First-principles data

[MACE-MPA-0 (machine-learned potential)] Fe3Ru5 (P2/m): shear modulus (Hill average) = 122.1 GPa, Young's modulus (Hill average) = 309.3 GPa, highest zone-centre vibration of the computed cell = 187.4 cm⁻¹, Poisson's ratio (Hill average) = 0.267, longitudinal speed of sound in a polycrystal = 5.979 km/s, transverse speed of sound in a polycrystal = 3.373 km/s